First-principles data

vacant O site with 2 additional H near the a-SiO2/a-InGaZnO4 interface (model #2), within non-crystalline InGaZnO4, 2.3 Å from interface no. 1 | TASK (remark: one site in one model; one charge is only metastable; the glass itself may hold the carrier; the same calculation in HSE06 missed its lab check) | E(+2/+1) − EV, with EV of amorphous InGaZnO4: 2.59 eV